formula, space group, theory, calculated energy band gap [eV], observed
cobalt tetrafluoride (CoF4), P21/c, r2SCANh, 2.0, -
lithium metasilicate (Li2SiO3), C2/m, DFT-HSE06, 8.9, -
Tl2AgSbTe4, I-42m, DFT-HSE06, 0.2, -
ZnAl2GeP4, P-42m, r2SCANh, 1.2, -
cesium hexafluoroarsenate (CsAsF6), R-3, PBE0, 9.1, -
BaLuScO4, C2/m, DFT-PBEsol, 3.7, -
lithium metaarsenate (LiAsO3), Pnma, r2SCANh, 4.3, -
Ba3(AsO4)As, R3m, DFT-HSE06, 1.7, -
K4HgAs2, R-3m, DFT-HSE06, 1.3, -
K2AgTaSe4, Fddd, r2SCAN+rVV10, 2.3, -
PbB2O3F2, P31m, DFT-r2SCAN, 5.9, -
SrBe(CN2)2, I-42d, DD-r2SCANH with spin-orbit coupling, 6.9, -
CsNaSn2, I41/acd, DFT-r2SCAN, 1.0, -
calcium hexafluorotitanate (CaTiF6), Fm-3m, PBE0, 7.9, -
NaCoSbO4, Imma, r2SCAN+U, 1.7, -
NaSnN, P63mc, DFT-HSE06, 1.8, -
lithium aluminum disulfide (LiAlS2), I41/amd, DFT-HSE06, 2.7, -
boron phosphide (BP), P-3m1, DFT-r2SCAN, 0.0, "BP (adamantine, F-43m): band gap = 2.0 eV (300 K)"
CaLuAlO4, I4mm, DFT-HSE06, 5.5, -
SrAlGeH, P3m1, DD-RSH-CAM with spin-orbit coupling, 1.1, -
NaCoAlH5, P4/nmm, DFT-PBE, 0.0, -
K2Mn2OS2, I4/mmm, DFT-HSE06, 2.7, -
NiRh3AlSi3, P21, DFT-r2SCAN, 0.0, -
PaTaO5, Pmma, DFT-r2SCAN, 2.5, -